Computed values

Crystal; Symmetry; System; Theory; Remark; Result
In-Zn-O in the amorphous phase (In:Zn at. ratio 1:1); -; In atom (bonded to 5 O at 2.10 to 2.22 Å) (the higher in coupling of 2 such), non-defective cell, melt-quench realization 7; r2SCAN with semicore states; "such values missed their lab check, which had only other elements; a learned potential made the glass"; QCC C_Q for In-115 261 MHz
diamond-cubic Ge; Fd-3m; S on Ge's site next to interstitial O, at the measured lattice, charge +1, spin 1/2, about C1 symmetry, nucleus: Ge with 4 Ge at 2.44 to 2.45 Å, 3.94 Å from the atom with the most spin; HSE06 hybrid DFT; -; "∫(ρ↑ − ρ↓) dV over the atom's Voronoi cell 0.030 electrons; integrated s spin density inside the atomic PAW sphere 0.006 electrons; p contribution to the site's PAW-sphere spin magnetisation 0.010 electrons; d contribution to the site's PAW-sphere spin magnetisation 0.002 electrons"
Si₂H₆* → 2 SiH₃* over Co–Si-terminated CoSi(100) bearing 3.4 CO per nm²; -; surface cell area 1.17 nm²; RPBE//rev-vdW-DF2; it may split as it lands; forward barrier Ea,fwd, referenced to the adsorbed reactant 0.62 eV
the reaction Cu(hfac)(cod)(g) + 2 Al(CH3)3(g) → CuAl(s) + Al(hfac)(CH3)2(g) + 1/2 cod(g) + 1/2 cyclo[CHCHCHCHCHCHCHCH](g) + 1/2 C2H4(g) + 3 CH4(g); -; cod: 1,5-cyclooctadiene, hfac: hexafluoroacetylacetonate; r2SCAN+rVV10//rev-vdW-DF2; this method missed its lab check, putting depositions too far uphill; "electronic energy change of the reaction, ΔE -2.73 eV; ΔG_rxn (200 °C, each gas at 1 bar) -4.00 eV; ΔG_rxn (300 °C, each gas at 1 bar) -4.25 eV; ΔG_rxn (400 °C, each gas at 1 bar) -4.49 eV"
reaction Ir(C2H4)2(acac)* → Ir(C2H4)(acac)* + C2H4* on Ir(211) precovered with 5.5 H per nm²; -; 1.82 nm² cell, acac: acetylacetonate; RPBE//rev-vdW-DF2; "DFT didn't follow the whole path; the reactant is unbound in this method, so this means little"; forward barrier Ea,fwd, referenced to the adsorbed reactant 0.26 eV
the reactant complex of the gas-phase silylation Ni(acac)2 + SiH2Cl2 → Ni(SiHCl2)(acac) + Hacac; -; "triplet; Hacac: acetylacetone (enol), acac: acetylacetonate"; r2SCAN-D4//ωB97X-D3(BJ) (ωB97X-V for some structures); "not checked against measurements; a ground state's spin is unsure"; enthalpy relative to the separated reactants at 298 K -33.6 kJ mol⁻¹
Si substituting for Pd in amorphous Pd₈₀Si₂₀; -; site-averaged; PBEsol on r2SCAN geometries; "not checked against measurements; a learned potential made the glass; some hops differ from the host atom's; only 2 sites gave a value; sites were chosen for an easy hop of the host's atom"; dopant–vacancy pair binding energy, adjacent Pd vacancy, positive if attractive 0.52 eV
SiH4 adsorbed on Ru/Si-terminated CsCl-type RuSi(110) precovered with 3.1 PF3 per nm²; -; surface cell area 0.97 nm²; r2SCAN+rVV10//rev-vdW-DF2; the same calculation in rev-vdW-DF2 missed its lab check on clean surfaces; E_ads (negative if bound) -1.39 eV